Computed values

transition-state theory on PBE0-D3(BJ)//ωB97M-V gives the gas-phase reaction MoBr4 + H2 → MoHBr3 + HBr (remark: not checked against measurements; the saddle lies below the separated products; oxidative addition wasn't searched) a log10 of the pseudo-first-order rate constant in s⁻¹ at 100 Pa of co-reactant and 200 °C of -7.1, a log10 of the pseudo-first-order rate constant in s⁻¹ at 100 Pa of co-reactant and 300 °C of -5.0 and a log10 of the pseudo-first-order rate constant in s⁻¹ at 100 Pa of co-reactant and 400 °C of -3.5.

r2SCAN+rVV10 gives the band of the torsion of OH bonded to Si (the 3rd highest in wavenumber of 3 such; one mode per cell) at the reacting site after the step O-H* + SiMe2(NMe2)2 → O-SiMe(NMe2)2* + CH4 on α-cristobalite SiO2(101) with a single-silanol density of 4.9 nm⁻² (1.6 nm² surface cell) (remark: such values missed their lab check in r2SCAN+rVV10; the product may have lower forms; less sure, as it couples to atoms that were held) a vibrational frequency in the harmonic approximation of 592 cm-1 and a harmonic wavenumber ν̃ of the deuterated analogue (D instead of H) of 429 cm-1.

RPBE//r2SCAN+rVV10 gives the reaction Al(OCH3)* + 2 F* → Al vacancy + AlF2(OCH3)(g) at a top Al atom (originally bonded to 2 O and 2 F) on am-Al2O3 with 7.2 F per nm² of surface (1.11 nm² supercell) (remark: not checked against measurements; one patch of a glass that a learned potential made; the surface is metastable, as it has a lower form) an etch product desorption energy of 1.56 eV.

r2SCAN+rVV10 gives wurtzite AlN alloyed with Ca and Si at 25% and 25% of the cation sites, respectively (0 GPa, Al24Ca12Si12N48 quasirandom supercell, single configuration) (remark: this method missed its lab check) a high-frequency dielectric constant perpendicular to the c axis of 4.61 and an ε_zz^∞ (z ∥ c) of 4.67.

RPBE predicts that C diffusing through the bulk of bcc W (remark: the same calculation in r2SCAN missed its lab check) has a relative stability of substitutional C (energy above the lowest-energy C state there) of 1.24 eV and a relative stability of the C interstitial (energy above the lowest-energy C state there) of 0.00 eV.

HSE predicts that Co_B in cubic BAs (ground-state structure at each charge state q) (remark: not checked against measurements) has a (0/−1) thermodynamic transition level above the valence band edge of 0.34 eV, a pressure derivative of the (0/-1) level position above the valence-band maximum of 7 meV/GPa and a pressure derivative of the (0/-1) level depth below the conduction-band minimum of -14 meV/GPa.

DFT-LDA predicts that the P21/c phase of ZrO2 (pinned to the (011) surface mesh of the polar phase at -1% biaxial strain, own lowest-energy film orientation) (remark: not checked against measurements) has a pseudocubic lattice parameter, shortest axis of 5.094 Å, an intermediate pseudocubic lattice parameter of 5.161 Å and a longest pseudocubic axis of 5.351 Å.

r²SCAN gives the (F_C–B_Si) defect complex in 4H-SiC (4H polytype, charge +2, Cs symmetry, local vibrational mode: the 2nd highest of 2, mostly of atoms other than the defect's B and F, in a phonon gap) a fraction of the mode's kinetic energy localized on the defect's B atom of 0.03.

r²SCAN gives an O atom (bonded to 3 In; to 4 In without the defect; 2.26 Å from the defect) at an O vacancy (charge +2; the missing O was bonded to 3 In and 1 Zn; nearest metals Zn at 2.1 Å, In at 2.2 Å, In at 2.3 Å, In at 2.3 Å and Ga at 3.4 Å) in amorphous InGaZnO_x (In/Ga/Zn molar ratio 10/1/1) (remark: not checked against measurements; a learned potential made the glass; without the cell's charged background, about 0.2 eV higher per unit of positive charge; with the core hole its sign may differ) an initial-state chemical shift of the O 1s binding energy from its mean in the defect-free film of 0.24 eV and an initial-state oxygen 1s core-electron binding energy minus that of the same atom without the defect of 0.21 eV.

rev-vdW-DF2 gives the band of the bend of OH bonded to two Hf (the lower in wavenumber of 2 such; one mode per cell) at the reacting site before the step OH* + CF3COOH → O2CCF3* + H2O on hydroxylated monoclinic HfO2(-111) slab carrying 2.3 bridging and 2.3 terminal OH groups per square nanometer (1.3 nm² surface cell) (remark: such values missed their lab check in r2SCAN+rVV10) a vibrational frequency in the harmonic approximation of 947 cm-1.

B3LYP-D4/C-PCM with no outer waters gives the aqueous [HfCl(OH)2(H2O)4]⁺ ion (pentagonal bipyramid, 2S+1 = 1) a highest harmonic vibrational frequency of 3844 cm-1.

r²SCAN gives the nonpolar orthorhombic Pbcn polymorph of HfO2 at an Sc cation fraction of 6.25% and a compensating O-vacancy site fraction of 1.56% (0 GPa, Hf30Sc2O63 quasirandom supercell, single configuration) (remark: not checked against measurements) a pseudocubic lattice parameter, shortest axis of 4.911 Å, an intermediate pseudocubic lattice parameter of 5.227 Å and a longest pseudocubic axis of 5.724 Å.